Computed values

Within PBEsol, fluorite-type strontium chloride is found to have a hole effective mass mh* harmonically averaged over directions of 1.013 m₀.
NaLaHfSnO6 [I-4] ([110] axis strained by +1.6%, remaining dimensions unchanged) was studied in r²SCAN (remark: doubtful), where its hole effective mass mh* harmonically averaged over directions equals 1.827 m₀.
Within PBEsol, MgZn3O4 [Amm2] (-1.2% biaxial strain in the (010) plane) is found to have a hole effective mass mh* harmonically averaged over directions of 0.614 m₀, an energy relative to the unstrained structure of 2.436 meV per atom and an average in-plane normal stress (+ tensile, − compressive) of -2.511 GPa.
Within r²SCAN, Cs2LiInCl6 [R-3m] ((0001) in-plane biaxial strain of -0.8%) is found to have a hole effective mass mh* harmonically averaged over directions of 1.662 m₀, an energy relative to the unstrained structure of 0.730 meV per atom and an average in-plane normal stress (+ tensile, − compressive) of -0.397 GPa.
Within PBE, ScInO3 [R32] (+2% biaxial strain in the (0001) plane) (remark: doubtful) is found to have a hole effective mass mh* harmonically averaged over directions of 1.652 m₀.
BTO [Amm2] ([010] axis strained uniaxially by +3%) was studied in r²SCAN, where its hole effective mass mh* harmonically averaged over directions equals 1.299 m₀, its energy relative to the unstrained structure equals 6.532 meV per atom and its uniaxial stress σ (positive in tension) equals 5.335 GPa.
WMoS2Se2 [Cm] (+3.6% uniaxial strain along [001]) was studied in PBE, where its hole effective mass mh* harmonically averaged over directions equals 0.668 m₀.
Pb2TiSnO6 [I4mm] was studied in PBEsol, where its hole effective mass mh* harmonically averaged over directions equals 0.610 m₀.
cubic hafnia [Fm-3m] was studied in r²SCAN, where its hole effective mass mh* harmonically averaged over directions equals 0.711 m₀.
tin carbide [R3m] ((0001) in-plane biaxial strain of +1.5%) was studied in PBE, where its hole effective mass mh* harmonically averaged over directions equals 0.139 m₀, its energy relative to the unstrained structure equals 6.782 meV per atom and its average in-plane normal stress (+ tensile, − compressive) equals 4.288 GPa.
Within PBEsol, Ga2PAs [Cm] ((100) in-plane biaxial strain of -3%, no out-of-plane cell relaxation) is found to have a hole effective mass mh* harmonically averaged over directions of 0.183 m₀, an energy relative to the unstrained structure of 25.13 meV per atom and an average in-plane normal stress (+ tensile, − compressive) of -6.507 GPa.
Within PBE, SnSiO4 [Cmmm] (+1.5% biaxial strain in the (010) plane) is found to have a hole effective mass mh* harmonically averaged over directions of 1.419 m₀.
Within PBE+D3(BJ), Sn5MgO6 [P4mm] ((001) in-plane biaxial strain of +1.6%, no out-of-plane cell relaxation) is found to have a hole effective mass mh* harmonically averaged over directions of 1.491 m₀, an energy relative to the unstrained structure of 4.405 meV per atom and an average in-plane normal stress (+ tensile, − compressive) of 2.731 GPa.
Within r²SCAN, an atomically thin sheet of MgP2SnS6 is found to have a hole effective mass mh* harmonically averaged over directions of 0.840 m₀.
Within PBEsol, Pb3ZrTi2O9 [Cmmm] is found to have a hole effective mass mh* harmonically averaged over directions of 0.464 m₀.
In experiments on unstrained SiC (phase not stated), the hole mass is 1 m_e. Within MS2, SiC [P63mc] (+1.6% biaxial strain in the (0001) plane) is found to have a hole effective mass mh* harmonically averaged over directions of 0.531 m₀.
Rb2CsScF6 [I4/m] ((110) in-plane biaxial strain of +2.4%, no out-of-plane cell relaxation) was studied in LAK (remark: doubtful), where its hole effective mass mh* harmonically averaged over directions equals 4.368 m₀.
Within GFN1-xTB (tight binding), an atomically thin sheet of WMoSe4 (+3% in-plane biaxial strain) is found to have a hole effective mass mh* harmonically averaged over directions of 1.577 m₀, an energy relative to the unstrained structure of 18.38 meV per atom and a mean in-plane 2D stress (positive = tensile) of 2.919 N/m.
Within rev-vdW-DF2, CdI2-type hafnium diselenide is found to have a hole effective mass mh* harmonically averaged over directions of 0.253 m₀.
Within PBE+U+D4, Tl2AuCuO2 [C2/m] (remark: doubtful: it relaxed to a cell whose proportions differ from the given one's by over 8%) is found to have a hole effective mass mh* harmonically averaged over directions of 0.963 m₀, an isotropic shear modulus μ (Hill approximation) of 5.48 GPa, a Hill Young's modulus EH of 15.18 GPa, a Poisson's ratio (Voigt–Reuss–Hill average) of 0.386 and a vL (polycrystal) of 1.806 km s⁻¹.
Within PBEsol+D3(BJ), Al4Se3S [Pm] is found to have a hole effective mass mh* harmonically averaged over directions of 0.445 m₀.
bismuth disulfide [C2/m] ([100] axis strained uniaxially by +1.6%) was studied in SCAN (remark: doubtful), where its hole effective mass mh* harmonically averaged over directions equals 0.416 m₀.
lithium bismuthate [R-3] was studied in PBEsol, where its hole effective mass mh* harmonically averaged over directions equals 3.149 m₀, its isotropic shear modulus μ (Hill approximation) equals 20.01 GPa, its Hill Young's modulus EH equals 54.49 GPa, its energy difference ΔE with respect to the R-3c phase equals 1.43 meV per atom and its Poisson's ratio (Voigt–Reuss–Hill average) equals 0.362.
Within LAK, InAlN2 [P3m1] is found to have a hole effective mass mh* harmonically averaged over directions of 0.541 m₀.
Within PBE, Cu2Al2Se3Te [C2] is found to have a hole effective mass mh* harmonically averaged over directions of 0.300 m₀.
CsAlSeTe [Fmmm] (+1.5% uniaxial strain along [010]) was studied in PBE (remark: doubtful), where its hole effective mass mh* harmonically averaged over directions equals 0.610 m₀.
boron phosphate [I222] was studied in LDA (remark: doubtful), where its hole effective mass mh* harmonically averaged over directions equals 3.402 m₀.
Rb6ClBr5 [C2/m] ((100) in-plane biaxial strain of +1%) was studied in r²SCAN (remark: doubtful), where its hole effective mass mh* harmonically averaged over directions equals 1.242 m₀.
Si9Ge3N16 [P1] was studied in optB86b-vdW, where its hole effective mass mh* harmonically averaged over directions equals 1.501 m₀.
KH2PO3S [Cm] (+0.5% biaxial strain in the (010) plane) was studied in LDA (remark: doubtful), where its hole effective mass mh* harmonically averaged over directions equals 7.178 m₀.
Within r²SCAN, BaSrZr2O6 [Pmm2] (+0.75% biaxial strain in the (001) plane) (remark: doubtful) is found to have a hole effective mass mh* harmonically averaged over directions of 1.322 m₀.
Within PBEsol, Sc2In2GaN5 [R3m] ([0001] axis strained uniaxially by +2%) is found to have a hole effective mass mh* harmonically averaged over directions of 0.458 m₀, an energy relative to the unstrained structure of 4.995 meV per atom and a uniaxial stress σ (positive in tension) of 7.087 GPa.